amorphous HfO2 with 6.7 OH per nm², reaction [C6H4N3]* + Hf(NMe2)4 → NMe2* + [C6H4N3]Hf(NMe2)3* (Hf(NMe2)4 = tetrakis(dimethylamido)hafnium) at a full inhibitor layer of benzotriazole (bound by benzotriazole + OH* → C6H4N3* + H2O; 4.2 per nm²), less one molecule per cell,, 1.19 nm² cell; optB88-vdW//r²SCAN+rVV10 (remark: not checked against measurements; in the adsorbed product the ligand only bridges to the surface; one patch of a glass that a learned potential made); final-state energy with products adsorbed, relative to reactants at infinite separation -1.27 eV